Computed values

At the HISS level, the N-for-O substitution with H introduced near the bixbyite In$_2$O$_3$(001)/amorphous Al$_2$O$_3$ heterointerface (in bixbyite In$_2$O$_3$, 2.5 Å from interface 1) (remark: one site in one model; a metastable level in HSE06; the passivant doesn't stay bonded at the defect; the same calculation in HSE06 missed its lab check) shows a charge-transition level (+4/+3) above the valence band edge of bixbyite In$_2$O$_3$ of 1.81 eV and a charge-transition level (+3/+2) above the valence band edge of bixbyite In$_2$O$_3$ of 2.13 eV.